| Crystal | Space group | Case | Functional | Result |
|---|---|---|---|---|
| Zr5NbCN5 | #123 | neutral point defect V_Zr (next to 1 C and 5 N), 48-atom cell | DFT (r2SCAN) | density of states within about 0.4 eV of the Fermi level 0.275 states/eV per atom |
| hafnium titanium vanadium oxide (Hf2TiVO8) | #47 | point defect Sb_Hf (site 1 of 2), 1 in 6 | DFT (r2SCAN) | density of states within about 0.4 eV of the Fermi level 0.164 states/eV per atom; spin polarisation near the Fermi level 86.50 %; net spin moment of the cell 4 μB; largest spin moment on one atom 1.191 μB |
| L12 PdCu3 | Pm-3m | Bi substituting for Cu, 1 in 24 | hybrid DFT (HSE06) | density of states within about 0.4 eV of the Fermi level 0.184 states/eV per atom |
| MAX-phase Zr2InN | - | point defect Na_Zr, 1 in 16 | r²SCAN+SOC | density of states within about 0.4 eV of the Fermi level 0.348 states/eV per atom |